DFT results

| compound | symmetry | theory | ΔE<sub>f</sub> [eV atom⁻¹] | lab value |
|---|---|---|---|---|
| GdFe<sub>3</sub>O<sub>6</sub> | P2<sub>1</sub>/c | DFT (r2SCAN) | -2.2 | - |
| DyCu2Ge2 | I4/mmm | DFT (r2SCAN) | -0.6 | - |
| Be2PoSe | I-42d | hybrid DFT (HSE06) | -0.5 | - |
| gadolinia (Gd<sub>2</sub>O<sub>3</sub>) | Pnma | DFT (r2SCAN) | -3.6 | Gd2O3 (Ia-3): formation enthalpy -433.9 kcal/mol (298 K, combustion calorimetry) |
| Mg<sub>5</sub>Pd<sub>5</sub>Sb | P3m1 | r2SCAN+rVV10 | -0.7 | - |
| TiV<sub>2</sub>O<sub>7</sub> | C2 | r2SCAN+U | -2.6 | - |
| rambergite (manganese(II) sulfide) | - | r2SCAN+rVV10 | -1.1 | MnS (amorphous): formation enthalpy -51.1 kcal/mol, or -1.11 eV/atom (298 K, precipitated, pink) |
| Ba<sub>4</sub>Ge<sub>4</sub>O<sub>11</sub> | Pmc2<sub>1</sub> | DFT (r2SCAN) | -2.4 | - |
| Re<sub>2</sub>SiP<sub>2</sub> | P-4c2 | DFT (r2SCAN) | -0.3 | - |
| TlPdTe | Pnma | DFT (r2SCAN) | -0.3 | - |
| HoCoSi | Pnma | DFT (PBEsol) | -0.8 | - |
| ZnBeSe<sub>2</sub> | R3m | r2SCAN+rVV10 | -0.8 | - |